DFT results

* CCHCHCHCC* → CCHCHCHC* + C* on Rh(111): r2SCAN+rVV10//rev-vdW-DF2 (remark: the same calculation in rev-vdW-DF2 missed its lab check; the slab's lower magnetic state isn't used) E_a from the adsorbed reactant 0.80 eV
* amorphous InGaZnO4 of low density (4.75 g/cm³), O atom (bonded to 1 Ga and 2 Zn at 1.84 to 1.94 Å), defect-free, quenched sample 1: HSE06 on r2SCAN geometries (remark: such values missed their lab check; a learned potential made the glass) NQCC C_Q for ¹⁷O 5.31 MHz
* surface-bound TiF3 on aluminum-terminated Al3Ti(110): detailed balance with unit sticking on rev-vdW-DF2 (remark: this method missed its lab check on binding energies) log10(k_d/s⁻¹) for desorption at 200 °C -7.6, log10(k_d/s⁻¹) for desorption at 300 °C -3.1, log10(k_d/s⁻¹) for desorption at 400 °C 0.0
* Si dangling bond back-bonded to three Si atoms near the interface of a Si(001)/SiO2/ZrO2 stack, 0.6 Å below the upper SiO2/Si(001) interface (interface 1), in the Si: HSE06 (remark: one site in one model; this method failed its lab check) energy of the 0/-1 charge transition level above the valence-band maximum of silicon 0.82 eV, E_C − E_t (0/-1, Si) 0.31 eV, thermodynamic charge-state transition energy (0/-1) measured from the valence band top of amorphous SiO2 4.78 eV, thermodynamic transition level (0/-1), energy below the conduction band minimum of amorphous SiO2 2.69 eV, thermodynamic charge-state transition energy (0/-1) measured from the valence band top of amorphous ZrO2 3.91 eV, thermodynamic transition level (0/-1), energy below the conduction band minimum of amorphous ZrO2 1.15 eV
* bare Ge(100) slab with buckled Ge–Ge dimers in p(2×2) periodicity, reaction GeCl4 → GeCl3* + Cl*, 1.28 nm² surface unit cell: optB88-vdW//r2SCAN+rVV10 (remark: not checked against measurements) reaction energy to the adsorbed products, relative to the separated reactants -2.46 eV
* ullmannite-type PdSbS (P213), r2SCAN structure: PBEsol + Boltzmann transport with a constant mean free path (remark: not checked against measurements) orbital magnetoresistance with the field perpendicular to the current (three-axis average, field × mean free path = 100 T nm) 2.0 %, orbital magnetoresistance with the field perpendicular to the current (three-axis average, field × mean free path = 1000 T nm) 68 %, orbital LMR at B × MFP = 100 T nm (mean of three axes) 0.76 %, orbital LMR at B × MFP = 1000 T nm (mean of three axes) 19 %
* gas-phase reaction Ge(OEt)4 → Ge(OEt)3 + OEt: CCSD(T)//PBE0-D3(BJ) (remark: not checked against measurements) bond dissociation enthalpy at 298 K 401.5 kJ/mol
* bare Co(0001), reaction CoCp2 → C10H9Co* + H* (by C-H scission; CoCp2 = bis(cyclopentadienyl)cobalt), 0.84 nm² cell: rev-vdW-DF2//r2SCAN+rVV10 (remark: r2SCAN+rVV10 missed its lab check on barriers; crowded by its periodic images; the adsorbed molecule has a nearly broken bond) energy barrier with respect to the adsorbed state 0.37 eV
* gas-phase abstraction Ni(EtCp)2 + OH → Ni(cyclo[C(CHCH3)CHCHCHCH])(EtCp) + H2O: ωB97M-V//ωB97X-D3(BJ) κ_Eck at 100 °C for the highest-lying TS 1, κ_Eck at 200 °C for the highest-lying TS 1, κ_Eck at 300 °C for the highest-lying TS 1, κ_Eck at 400 °C for the highest-lying TS 1
* amorphous SiN:H containing 20 at.% hydrogen (modeled as Si44N62H26), one NO molecule, lowest-energy solute site in one amorphous cell, centred 2.05 Å from the nearest atom of the solute-free host, minimum solute–host separation r(N–H) = 2.15 Å: rev-vdW-DF2 on r2SCAN+rVV10 geometries (remark: not checked against measurements; the glass is a bond-switching model; the search can miss sites where the gas takes an electron or reacts) solution energy E_sol (gas-phase reference, negative = bound) 0.01 eV
* BPSG with an atomic ratio B:P:Si = 3:2:14 (modeled as Si28B6P4O75), reaction B-O + NH3 → B-NH2 + H-O of one molecule with one B-O bond, at one 1.36 Å bond selected for low product energy, attacked B coordinated by 3 O, leaving O by 1 B and 1 Si, B–O–Si angle 149°: r2SCAN+rVV10 (remark: not checked against measurements; the glass is a bond-switching model) E(pre-reaction complex) − E(empty glass) − E(free molecule) -0.95 eV
* wet-etch step in which aqueous F⁻ breaks the Si-O bond of the SiO2 cluster model SiF3-OSiH3, with 3 extra explicit water molecules and 1 M etchant, via an associative route: ωB97M-V/C-PCM//B3LYP-D4 (remark: this method missed its lab check) reactant-complex free energy at 25 °C, referenced to the free reactants 43.2 kJ/mol, ΔG for forming the first intermediate, an adduct, from the separate reactants at 25 °C -33.5 kJ/mol, G_rel(TS2) at 25 °C (Si–O bond making, isolated reactants = 0) -19.0 kJ/mol, Gibbs free energy of the second intermediate (adduct) relative to the separated reactants at 25 °C -34.3 kJ/mol, G(TS3, 3 H transfers) − ΣG(isolated reactants) at 25 °C 8.4 kJ/mol, Gibbs energy of the third reaction intermediate (adduct) minus the summed Gibbs energies of the individual reactants at 25 °C -13.2 kJ/mol
* single K adatom on a free-standing pristine hexagonal SiO2 bilayer, saddle-point geometry for through-sheet diffusion: r2SCAN+rVV10 distance from the sheet's mid-plane 1.61 Å, K Bader charge 0.82 e, Hirshfeld moment on K 0.06 μB, net spin moment 1 μB, closest K–O distance 2.66 Å, closest K–Si distance 3.09 Å
* Ru(0001) (clean surface), surface Ru atom (bonded to 9 Ru, and to Cl of the adsorbate; level with the adsorbate-free surface's top heavy atom; one of 6 alike) beside reacted SOCl2 (split into OS (on Ru) and 2 × Cl (on Ru)), at a coverage of 0.99/nm²: r2SCAN ΔSCF on r2SCAN+rVV10 geometries (remark: other products may be lower) BE(Ru 3d5/2) relative to the Fermi edge with single-line experimental calibration 279.72 eV, Ru 3d5/2 BE shift from the substrate signal -0.27 eV, initial-state contribution to the Ru 3d5/2 core-level shift relative to the substrate peak -0.21 eV, final-state contribution to the Ru 3d5/2 core-level shift relative to the substrate peak -0.06 eV
* HfN (hafnium nitride) (Fm-3m), Ru diffusing by the vacancy mechanism, on the Hf sublattice, in a pair with one Hf vacancy: HSE06 on r2SCAN geometries (remark: not checked against measurements; a lower path may be missing; a hybrid on so coarse a k-mesh is unreliable in a metal; activation energies built on it missed their lab check) activation energy for migration in three dimensions 2.74 eV, peak energy of the highest impurity–vacancy exchange step, measured from the most strongly bound impurity–vacancy pair 2.74 eV
* gas-phase insertion reaction of SiH2 with Ti(CH3)Cl3 giving Ti(SiH2Cl)(CH3)Cl2: ωB97M-V//ωB97X-D3(BJ) (remark: this method missed its lab check on activation energies) enthalpy change at 298 K from the separated reactants to the singlet activated complex of step 2 of 2 -130.6 kJ/mol
* 6-atom W cluster on the Cu(111) surface, most stable structure located, not reacted with the substrate: PBEsol (remark: the same calculation in r2SCAN+rVV10 missed its lab check; a larger cell may hold a lower, longer shape; rests on an intact structure that is metastable against reacting with the surface) energy per atom to break the cluster up completely into isolated adatoms on the surface 3.20 eV, adatom detachment energy (one atom, final state an isolated adatom) 4.23 eV, energy per atom relative to the bulk metal 2.37 eV, per-atom atomization energy of the supported cluster, to free atoms and the bare surface 6.77 eV, energy to split into supported clusters of 4 and 2 atoms 3.77 eV, energy to split into supported clusters of 3 and 3 atoms 3.13 eV
* Lu3Ni8Al (P63/mmc), cell and coordinates from the r²SCAN meta-GGA: HSE06 mean Fermi velocity v_F 3.45 ×10⁵ m/s
* clean TiN(100), reaction Ru(tmm)(CO)3 → Ru(tmm)(CO)2* + CO* (Ru(tmm)(CO)3 = tricarbonyl(trimethylenemethane)ruthenium) at a full inhibitor layer of butylamine (bound by BuNH2 → C4H10N* + ½ H2; 5.6 per nm²), supercell area 1.78 nm², p_gas = 10 Pa: transition-state theory on rev-vdW-DF2//r2SCAN+rVV10 (remark: not checked against measurements; from a constrained structure, not a true saddle; its electronic state is in doubt; with estimated vibrations) lg(k/s⁻¹) for the reaction starting from the adsorbed state, 250 °C -29.1
* freestanding 1T-ZrS2 monolayer with one Zr adatom: r2SCAN+rVV10 + spin-orbit coupling (remark: such values missed their lab check) trap level E_t − E_v (+2/+1) 0.64 eV, trap depth E_c − E_t (+2/+1) 0.86 eV, vacuum-referenced (+2/+1) charge transition level -6.12 eV, trap level E_t − E_v (+1/0) 1.06 eV, trap depth E_c − E_t (+1/0) 0.44 eV, vacuum-referenced (+1/0) charge transition level -5.70 eV
* gas-phase DEA reaction InF2Br + e⁻ → InFBr⁻ + F: ωB97M-V//ωB97X-D3(BJ) (remark: not checked against measurements) thermochemical reaction threshold ΔE(0 K) 1.18 eV
* surface-bound CH3C(O)CHCCH2 on silicon-terminated NiSi2(111): detailed balance with unit sticking on RPBE//rev-vdW-DF2 (remark: the same calculation in rev-vdW-DF2 missed its lab check on binding energies) log10(k_d/s⁻¹) for desorption at 200 °C 4.6, log10(k_d/s⁻¹) for desorption at 300 °C 7.3, log10(k_d/s⁻¹) for desorption at 400 °C 9.2
* bare Al(111), surface Al atom (bonded to 7 Al, and to F of the adsorbate; 0.3 Å above the adsorbate-free surface's top heavy atom) beside reacted WF6 (split into F5W (on Al) and F (on Al)), coverage 0.91 per nm²: r2SCAN ΔSCF on r2SCAN+rVV10 geometries (remark: its lab check passed, but had no case like this; other products may be lower) BE(Al 2p3/2) relative to the Fermi edge with single-line experimental calibration 72.87 eV, Al 2p3/2 BE shift from the substrate signal 0.22 eV, initial-state contribution to the Al 2p3/2 core-level shift relative to the substrate peak -0.07 eV, final-state contribution to the Al 2p3/2 core-level shift relative to the substrate peak 0.29 eV
* diamond cubic silicon, B interstitial, charge +1, atom: B with 5 Si at 2.02 to 2.25 Å, part of the defect: PBEsol ΔSCF on r2SCAN geometries (remark: such values missed their lab check, which had only other elements; one k-point can split like atoms by about 0.3 eV) ΔE_B(B 1s) relative to B_Si (q = -1) 1.61 eV